Computed values

formula; system; functional; remark; result
m-HfO₂; interstitial H, charge 0, spin 1/2, about C1 symmetry, nucleus: O with 4 Hf at 2.14 to 2.26 Å, 2.47 Å from the atom with the most spin; HSE06; this charge is never the stable one; "isotropic ¹⁷O hyperfine coupling a -8.26 MHz; axial ¹⁷O hyperfine coupling b (A∥ = a + 2b) -4.41 MHz; net spin on the atom (in its Voronoi cell) 0.024 electrons; net s spin on the atom (in its PAW sphere) 0.001 electrons; net p spin on the atom (in its PAW sphere) 0.020 electrons"
amorphous InGaZnO₄ generated with a cooling rate of 270 K/ps; "O atom (bonded to 1 Ga and 3 Zn; 3.23 Å from the defect) at interstitial H (charge -1; as a hydroxyl; nearest metals Ga at 2.5 Å, Ga at 2.6 Å, Zn at 2.6 Å, Ga at 2.8 Å and Zn at 2.9 Å)"; LAK on r2SCAN geometries; "such values missed their lab check; a learned potential made the glass; it may ionize in a larger cell; metals trap two of the electrons, and in HSE06 such forms are almost never as stable as charge +1"; quadrupole coupling C_Q of ¹⁷O 3.05 MHz
formation of the Sc(NH₂)₂⁺/NH₂⁻ ion pair in electron collisions with free Sc(NH₂)₃ molecules; -; ωB97M-V//ωB97X-D3(BJ); not checked against measurements; thermochemical threshold energy at 0 K 9.43 eV
CH₄ adsorbed on the Rh(111) surface precovered with 7.9 × 10^14 CH₃/cm²; 1.01 nm² cell; rev-vdW-DF2; "this method missed its lab check on clean surfaces; the search may have missed a lower arrangement of the layer"; "adsorption energy (negative if bound) -0.12 eV; change in adsorption energy from the clean surface (positive if weaker) 0.02 eV"
uncovered (111) face of aluminum; "surface Al atom (bonded to 9 Al, and to N of the adsorbate; 0.1 Å above the adsorbate-free surface's top heavy atom; one of 3 alike) beside adsorbed atomic N, coverage 0.91 per nm²"; r2SCAN ΔSCF on r2SCAN+rVV10 geometries; its lab check passed, but had no case like this; "core-level Al 2p3/2 binding energy (from the Fermi level, calibrated to one measured line) 72.73 eV; core-level Al 2p3/2 binding-energy shift (relative to the substrate's own line) 0.08 eV; initial-state part of the Al 2p3/2 shift (relative to the substrate's own line) -0.09 eV; final-state (screening) part of the Al 2p3/2 shift (relative to the substrate's own line) 0.17 eV"
gaseous BiOCl⁻; doublet, anion of: chlorooxobismuth; ωB97X-D3(BJ); -; "Hirshfeld charge on the Bi atom 0.04 e; Hirshfeld charge on the O atom -0.59 e; Hirshfeld charge on the Cl atom -0.46 e; Hirshfeld spin population on the Bi atom 0.72; Hirshfeld spin population on the O atom 0.25; Hirshfeld spin population on the Cl atom 0.03"
AlH(CH₃)I adsorbate on Al₃Ta(110), Al-terminated; -; optB88-vdW//rev-vdW-DF2; the same calculation in rev-vdW-DF2 missed its lab check; "adsorption energy (negative if bound) -2.09 eV; formation energy (against Al(s), CH4(g), HI(g) and H2(g)) -2.19 eV"
Mn-substituted polar orthorhombic ZrO₂ with Mn on 9.38% of cation sites and 4.69% of the O sites vacant to compensate it; stress-free, one quasi-random Zr29Mn3O61 cell, single domain, axis 1 the long one and 3 along the polarization as counted from fluorite; r2SCAN+rVV10; a more distorted form of the stress-free polar phase is lower; "clamped-ion piezoelectric constant e33 0.53 C/m²; internal-strain part of the piezoelectric constant e33 -1.14 C/m²; clamped-ion elastic constant C33 415 GPa"
formation of the V(NH₂)⁺/NH₂⁻ ion pair in electron collisions with free V(NH₂)₂ molecules; -; r2SCAN-D4//ωB97X-D3(BJ); not checked against measurements; thermochemical threshold energy at 0 K 9.78 eV
Cu₂O(100) surface bearing 5.6 bridging OH groups per nm², representing the native oxide of copper; "reaction O-[C6H11]* + Hf(NMe2)4 → O-Hf(NMe2)3* + [C6H11]NMe2 (Hf(NMe2)4 = tetrakis(dimethylamido)hafnium) at a full inhibitor layer of 3-hexyne (bound by hexyne + H* → C6H11*; 2.8 per nm²), 1.43 nm² cell"; optB88-vdW//r2SCAN+rVV10; not checked against measurements; "reaction energy (from the separated reactants to the adsorbed products) 2.20 eV; reaction energy (from the separated reactants to the separated products) -0.50 eV"
gaseous tetrakis(dimethylamido)tin (Sn(NMe2)4); Sn atom (bonded to 4 N), isolated molecule; r2SCAN ΔSCF on r2SCAN+rVV10 geometries; its calibration, in a metal, may not carry over; core-level Sn 3d5/2 binding energy (from the vacuum level, calibrated to one measured line) 491.48 eV
Ce-doped antipolar orthorhombic Pbca HfO₂ with 6.25% of the cation sites occupied by Ce; clamped to the polar phase's (001) plane at 0% biaxial strain, in its own lowest orientation, one quasi-random Hf30Ce2O64 cell; LDA; not checked against measurements; "shortest edge of the pseudocubic cell 4.986 Å; middle edge of the pseudocubic cell 5.006 Å; longest edge of the pseudocubic cell 5.200 Å"
the reaction Ti(CH3C(CH2)CH3)CpCl2* → TiCpCl2* + CH3C(CH2)CH3* on Al-terminated Al3Ti(110); -; harmonic transition-state theory on rev-vdW-DF2; "this method missed its lab check on barriers; the barrier may be far too high, as the path may not begin at the reactant's lowest pose"; "log10 of the forward rate constant in s⁻¹ (200 °C) 8.3; log10 of the forward rate constant in s⁻¹ (300 °C) 9.4; log10 of the forward rate constant in s⁻¹ (400 °C) 10.2; log10 of the backward rate constant in s⁻¹ (300 °C, per site at unit coverages) 0.1"
gas-phase fragmentation of FeI(CO)₃⁺ to I⁺ and neutral Fe(CO)₃; -; ωB97M-V//ωB97X-D3(BJ); "not checked against measurements; includes a large, rough spin-orbit shift; far from the other functionals; a ground state's spin is unsure"; dissociation energy at 0 K 5.29 eV
Ni(111) surface carrying 6.4 adsorbed chlorine atoms per nm², with no termination before adsorption; reaction HCl(g) → Cl(surface) + 1/2 H2(g), 0.62 nm² cell; rev-vdW-DF2//r2SCAN+rVV10; "r2SCAN+rVV10 missed its lab check; its electronic state is in doubt"; mean reaction energy (from zero up to this coverage) -1.32 eV
gaseous IrCl(OH); name: chloro(hydroxo)iridium; ωB97M-V//ωB97X-D3(BJ); "not checked against measurements; not a one-electron transition, so may not be a spectrum's first strong band"; vertical ionization energy 9.74 eV